Calculated properties

We ran HSE06 + spin-orbit coupling on holes in hexagonal ZrO (P-62m) and found that its highest power factor over relaxation time (300 K) is 4.2 ×10¹⁰ W/(m K² s), its highest power factor over relaxation time (600 K) is 13 ×10¹⁰ W/(m K² s) and its highest power factor over relaxation time (900 K) is 23 ×10¹⁰ W/(m K² s).
We ran r²SCAN on monoclinic PZT 75/25 (#6) and found that its percent change of axes for 1 percent of volume (a) is 0.45, its percent change of axes for 1 percent of volume (b) is 0.23 and its percent change of axes for 1 percent of volume (c) is 0.32.
We ran r2SCAN+rVV10 on cubic AlIn7P8 (#216) and found that its mean phonon frequency (In) is 123 cm-1, its mean phonon frequency (Al) is 288 cm-1 and its mean phonon frequency (P) is 295 cm-1.
We ran r²SCAN on TbNi4B (P6/mmm) and found that its superconducting temperature at other mu star without 4f moments (0.10) is 0.00 K and its superconducting temperature at other mu star without 4f moments (0.16) is 0.00 K.
When ZrCuSiAs-type ZnLaAsO (#129) is calculated with r²SCAN, the nearest neighbours (La–O) is 2.38 Å and the nearest neighbours (Zn–As) is 2.56 Å.
We ran r2SCAN+rVV10 on tetragonal silver indium ditelluride (#115) and found that its mean on site force constant (Ag) is 54 N/m, its mean on site force constant (In) is 109 N/m and its mean on site force constant (Te) is 107 N/m.
We ran r2SCAN+rVV10 and r2SCAN on Sr2GeS4 (Ama2) and found that its largest shear thickness coupling k2 is 16.5 %, its largest clamped film e31f is 0.84 C/m² and its largest harvesting figure is 7.3 GPa.
When GaAlTeO6 (P42nm) is calculated with r²SCAN, the strongest Raman line is 794 cm-1, the strongest Raman line percent of area is 53, the strongest Raman line efficiency is 300 ×10⁻⁹ per cm per sr, the total Raman efficiency is 560 ×10⁻⁹ per cm per sr and the mean electronic permittivity is 3.79.
When tetragonal ZrHf2GeO8 (#121) is calculated with r²SCAN (remark: signs depend on the cell's orientation), the Pockels coefficient (r41) is -1.68 pm/V and the Pockels coefficient (r63) is -0.91 pm/V.
We ran r2SCAN+rVV10 on monoclinic GeTeSe (#11) and found that its vibrational free energy (50 K) is 21 meV/atom, its vibrational free energy (100 K) is 14 meV/atom, its vibrational free energy (200 K) is -13 meV/atom, its vibrational free energy (298 K) is -52 meV/atom, its vibrational free energy (600 K) is -216 meV/atom and its vibrational free energy (1000 K) is -492 meV/atom.
When monoclinic Co2TeO3 (#15) (temperature: 300 K) is calculated with r2SCAN+U, the median speed (heat carriers along the worst direction) is 1.1 km/s and the median lifetime (heat carriers along the worst direction) is 5.0 ps.
When tetragonal AlInMgO4 (#91) is calculated with r²SCAN, the highest phonon frequency is 762 cm-1, the highest longitudinal phonon frequency at gamma is 762 cm-1, the mean phonon frequency is 408 cm-1, the Debye temperature of the mean phonon frequency is 783 K, the widest phonon gap is 0 cm-1 and the zero point energy is 75.9 meV/atom.
When LiRhS2 (P-3m1) (at 600 K) is calculated with r²SCAN, the median speed (heat carriers along the best direction) is 3.1 km/s and the median lifetime (heat carriers along the best direction) is 2.7 ps.
We ran r2SCAN+rVV10 on AgCrP2S6 (P2/c) and found that its rms displacement at 298 K (P, a) is 0.111 Å, its rms displacement at 298 K (P, b) is 0.089 Å, its rms displacement at 298 K (P, c) is 0.089 Å, its rms displacement at 298 K (S, a) is 0.126 Å, its rms displacement at 298 K (S, b) is 0.105 Å and its rms displacement at 298 K (S, c) is 0.105 Å.
We ran r2SCAN+rVV10 and r2SCAN on erniggliite (SnTl2As2S6) and found that its electron Frohlich coupling is 1.19, its electron polaron binding is 24 meV, its electron polaron mass is 0.46 m_e, its hole Frohlich coupling is 2.19, its hole polaron binding is 45 meV and its hole polaron mass is 1.8 m_e.
When orthorhombic AuRh2La2 (#65) is calculated with PBEsol + spin-orbit coupling, the superconducting temperature at other mu star (0.10) is 4.2 K and the superconducting temperature at other mu star (0.16) is 2.4 K.
We ran r²SCAN on Ca3SnH2 (Cmcm) and found that its mean phonon frequency (Ca) is 162 cm-1, its mean phonon frequency (Sn) is 86 cm-1 and its mean phonon frequency (H) is 983 cm-1.
When orthorhombic AlGaZnO4 (#74) (temperature: 600 K) is calculated with r²SCAN, the median free path (heat carriers) is 51 nm, the median speed (heat carriers) is 4.1 km/s and the median lifetime (heat carriers) is 11 ps.
We ran r²SCAN on trigonal MgCa2S3 (#164) (temperature: 600 K) and found that its median free path (heat carriers) is 6.8 nm, its median speed (heat carriers) is 3.3 km/s and its median lifetime (heat carriers) is 2.0 ps.
When tetragonal magnesium boronitride (#123) (temperature: 300 K) is calculated with r²SCAN, the lattice thermal conductivity (a) is 18 W/(m K), the lattice thermal conductivity (b) is 18 W/(m K) and the lattice thermal conductivity (c) is 11 W/(m K).
We ran r2SCAN + spin-orbit coupling on holes in Pt3Bi2Se2 (I213) (remark: The undoped crystal's own electrons and holes change the coefficient by 10 μV/K or more up to 10²¹ per cm³ at 300 K, up to 10²¹ at 600 K and up to 10²¹ at 900 K, and the second set's often at heavier doping and lower temperature too. Those values, of which some even have their sign reversed, hang on the overlap, and on giving electrons and holes the same relaxation time. r2SCAN can close a real gap. HSE06 gives these bands no gap) and found that its Seebeck coefficient at 900 K (doping 1e+18 per cm³) is -13 μV/K, its Seebeck coefficient at 900 K (doping 1e+19 per cm³) is -13 μV/K, its Seebeck coefficient at 900 K (doping 1e+20 per cm³) is -14 μV/K and its Seebeck coefficient at 900 K (doping 1e+21 per cm³) is -19 μV/K.
When holes in NH4BePO4 (Pna21) is calculated with HSE06 + spin-orbit coupling, the Seebeck coefficient at 600 K (doping 1e+18 per cm³) is 763 μV/K, the Seebeck coefficient at 600 K (doping 1e+19 per cm³) is 565 μV/K, the Seebeck coefficient at 600 K (doping 1e+20 per cm³) is 367 μV/K and the Seebeck coefficient at 600 K (doping 1e+21 per cm³) is 174 μV/K.
We ran r²SCAN on triclinic lithium ditungstate (#2) (temperature: 600 K) and found that its lattice thermal conductivity within one 100 nm grain (a) is 2.4 W/(m K), its lattice thermal conductivity within one 100 nm grain (b) is 1.4 W/(m K) and its lattice thermal conductivity within one 100 nm grain (c) is 1.8 W/(m K).
We ran r²SCAN on monoclinic Mg5CaS6 (#12) (temperature: 300 K) and found that its frequency below which heat is carried (50%) is 96 cm-1 and its frequency below which heat is carried (90%) is 229 cm-1.